| formula | symmetry | method | result |
|---|---|---|---|
| In$_{2}$SnSb$_{3}$ | No. 9 | r2SCAN+rVV10 | principal EFG component V$_{zz}$ at the Sn site -2.76 ×10²¹ V/m²; η$_{Q}$(Sn) 0.94 |
| Ac$_{4}$NiRhBr$_{2}$ | No. 10 | r2SCAN+rVV10 | reflectivity for light of wavelength 450 nm 33 %; reflectivity for light of wavelength 550 nm 30 %; reflectivity for light of wavelength 633 nm 36 %; reflectivity for light of wavelength 650 nm 38 % |
| Fe$_{10}$O$_{11}$F$_{9}$ | No. 1 | r2SCAN+U | electron effective mass at 3° from [1−10] 0.29 mₑ; electron effective mass at 3° from [110] 9.6 mₑ |
| Zn$_{2}$Ga$_{4}$Sn | No. 12 | DFT-r2SCAN | density of electronic states at ε$_{F}$ 0.30 per eV per atom |